First-principles data

Calculations on a (001) film of LaCuIn2 (about 11 Å thick (on the ordered crystal's own axes), with Cd for the outermost In) with PBEsol yield a mean distance to the nearest neighbour of 2.851 Å, a height between the outermost atoms of 10.00 Å and a distance from a replaced site to the nearest atom of the rest of the film of 2.868 Å.

Calculations on the (001) face of Ra2PdO3 (space group Immm) (20.2 Å thick layer) with HSE06 yield a mean distance to the nearest neighbour of 2.292 Å, a distance between the film's outermost nuclei of 17.65 Å and a shortest distance between two atoms of 2.027 Å.

With HSE06, we obtain for the (110) face of Al2PAs (space group I-42d) (3.9 Å thick layer) a mean distance to the nearest neighbour of 2.320 Å, a distance between the film's outermost nuclei of 2.524 Å and a shortest distance between two atoms of 2.285 Å.

With HSE06, we obtain for the (11-20) face of CdS (space group R3m) (6.2 Å thick layer) a mean distance to the nearest neighbour of 2.480 Å, a distance between the film's outermost nuclei of 4.390 Å and a shortest distance between two atoms of 2.444 Å.

Calculations on the (001) surface of Ti2V2C3 (space group C2/m) (9.9 Å film) with PBEsol yield a mean distance to the nearest neighbour of 1.991 Å, a distance between the film's outermost nuclei of 8.209 Å and a shortest distance between two atoms of 1.897 Å.

Calculations on the (10-10) surface of Y3Ir2AgIn3 (space group P-62m) (6.6 Å film) with r2SCAN yield a mean distance to the nearest neighbour of 2.764 Å, a distance between the film's outermost nuclei of 5.162 Å and a shortest distance between two atoms of 2.740 Å.

Calculations on a (110) film of ScPt2In (about 9 Å thick, with Al for the outermost In) with PBEsol yield a mean distance to the nearest neighbour of 2.656 Å, a height between the outermost atoms of 6.776 Å and a distance from a replaced site to the nearest atom of the rest of the film of 2.612 Å.

Calculations on a (110) film of TiRhAs (about 8 Å thick (on the ordered crystal's own axes), with Sb for the outermost As) with PBEsol yield a mean distance to the nearest neighbour of 2.488 Å, a height between the outermost atoms of 6.930 Å and a distance from a replaced site to the nearest atom of the rest of the film of 2.697 Å.

Calculations on the (110) surface of VPd2Cu (space group P4/mmm) (7.7 Å film) with r2SCAN yield a mean distance to the nearest neighbour of 2.527 Å, a distance between the film's outermost nuclei of 5.895 Å and a shortest distance between two atoms of 2.477 Å.

With r2SCAN, we obtain for the (110) face of MgPd5Al4 (space group P4/mmm) (8.6 Å thick layer) a mean distance to the nearest neighbour of 2.559 Å, a distance between the film's outermost nuclei of 6.668 Å and a shortest distance between two atoms of 2.439 Å.

Calculations on the (10-10) face of Mg3Y3IrZn2 (space group P-62m) (12.3 Å thick layer) with r2SCAN yield a mean distance to the nearest neighbour of 2.799 Å, a distance between the film's outermost nuclei of 11.04 Å and a shortest distance between two atoms of 2.698 Å.

With r2SCAN, we obtain for the (11-20) face of In4PSb3 (space group R3m) (11.2 Å thick layer) a mean distance to the nearest neighbour of 2.717 Å, a distance between the film's outermost nuclei of 9.910 Å and a shortest distance between two atoms of 2.510 Å.

With PBEsol, we obtain for the (100) face of FePdNi (space group I4mm) (5.2 Å thick layer) a mean distance to the nearest neighbour of 2.415 Å, a distance between the film's outermost nuclei of 3.742 Å and a shortest distance between two atoms of 2.327 Å.

Calculations on the (10-10) face of PtB (space group P-3m1) (15.9 Å thick layer) with r2SCAN yield a mean distance to the nearest neighbour of 2.045 Å, a distance between the film's outermost nuclei of 13.97 Å and a shortest distance between two atoms of 1.892 Å.

With r2SCAN, we obtain for the (001) face of IrAl3 (space group Cmcm) (4.2 Å thick layer) a mean distance to the nearest neighbour of 2.513 Å, a distance between the film's outermost nuclei of 3.647 Å and a shortest distance between two atoms of 2.511 Å.

Calculations on the (110) face of RhNbO4 (space group I41md) (11.9 Å thick layer) with r2SCAN yield a mean distance to the nearest neighbour of 1.925 Å, a distance between the film's outermost nuclei of 11.50 Å and a shortest distance between two atoms of 1.832 Å.

With r2SCAN, we obtain for the (101) face of Fe3Co2Pd (space group P4/mmm) (10.4 Å thick layer) a mean distance to the nearest neighbour of 2.433 Å, a distance between the film's outermost nuclei of 9.544 Å and a shortest distance between two atoms of 2.316 Å.

With r2SCAN, we obtain for the (100) surface of Cd5S3Se2 (space group Immm) (3.9 Å film) a mean distance to the nearest neighbour of 2.513 Å, a distance between the film's outermost nuclei of 5.789 Å and a shortest distance between two atoms of 2.478 Å.

Calculations on the (11-20) face of ZrAuIn (space group P63/mmc) (9.6 Å thick layer) with r2SCAN yield a mean distance to the nearest neighbour of 2.811 Å, a distance between the film's outermost nuclei of 7.896 Å and a shortest distance between two atoms of 2.721 Å.

With r2SCAN, we obtain for the (110) face of Y4CN (space group Imma) (10.0 Å thick layer) a mean distance to the nearest neighbour of 2.389 Å, a distance between the film's outermost nuclei of 7.737 Å and a shortest distance between two atoms of 2.345 Å.

With r2SCAN, we obtain for the (100) face of MgLaSn (space group I4/mmm) (9.1 Å thick layer) a mean distance to the nearest neighbour of 3.128 Å, a distance between the film's outermost nuclei of 6.968 Å and a shortest distance between two atoms of 3.041 Å.

Calculations on a sheet of Sc2CF2 (space group R-3m) (3 layers) with HSE06+D3 yield a mean distance to the nearest neighbour of 2.211 Å, a height between the outermost atoms of 19.27 Å and a mean spacing of the layers of 7.242 Å.

Calculations on a thin (001)-oriented layer of ZrAuAl2 (roughly 13 angstroms thick, using the ordered phase's crystallographic axes, outermost aluminum atoms replaced by tin) with PBEsol yield a mean distance to the nearest neighbour of 2.675 Å, a height between the outermost atoms of 13.07 Å and a distance from a replaced site to the nearest atom of the rest of the film of 2.778 Å.

With HSE06, we obtain for the (11-20) surface of Cd3ZnS3Te (space group P3m1) (6.2 Å film) a mean distance to the nearest neighbour of 2.456 Å, a distance between the film's outermost nuclei of 5.138 Å and a shortest distance between two atoms of 2.257 Å.

Calculations on the (001) surface of V3Zn2N (space group P4132) (4.9 Å film) with r2SCAN yield a mean distance to the nearest neighbour of 2.078 Å, a distance between the film's outermost nuclei of 4.085 Å and a shortest distance between two atoms of 1.812 Å.

With r2SCAN, we obtain for the (110) surface of TiNbMnRu (space group F-43m) (8.6 Å film) (remark: doubtful: a missing or small moment may come from starting with too little spin, or none) a mean distance to the nearest neighbour of 2.561 Å, a distance between the film's outermost nuclei of 6.515 Å and a shortest distance between two atoms of 2.448 Å.

Calculations on the (10-10) face of C14 TiCr2 (space group P63/mmc) (8.4 Å thick layer) with r2SCAN yield a mean distance to the nearest neighbour of 2.457 Å, a distance between the film's outermost nuclei of 6.800 Å and a shortest distance between two atoms of 2.214 Å.

With r2SCAN, we obtain for the (110) face of Zr5Rh4Cu (space group P4/mmm) (4.6 Å thick layer) a mean distance to the nearest neighbour of 2.613 Å, a distance between the film's outermost nuclei of 2.410 Å and a shortest distance between two atoms of 2.577 Å.

With HSE06, we obtain for the (010) face of La2ScTiO6 (space group P21/c) (5.7 Å thick layer) a mean distance to the nearest neighbour of 2.036 Å, a distance between the film's outermost nuclei of 4.762 Å and a shortest distance between two atoms of 1.854 Å.

With r2SCAN, we obtain for the (010) face of TlCdSb (space group Pnma) (4.9 Å thick layer) a mean distance to the nearest neighbour of 2.907 Å, a distance between the film's outermost nuclei of 2.880 Å and a shortest distance between two atoms of 2.782 Å.

Calculations on the (100) face of BaAg3Sn (space group I4mm) (9.9 Å thick layer) with r2SCAN yield a mean distance to the nearest neighbour of 2.853 Å, a distance between the film's outermost nuclei of 8.297 Å and a shortest distance between two atoms of 2.728 Å.

Calculations on the (100) face of SbTeSe (space group C2/m) (18.8 Å thick layer) with r2SCAN yield a mean distance to the nearest neighbour of 2.709 Å, a distance between the film's outermost nuclei of 16.45 Å and a shortest distance between two atoms of 2.579 Å.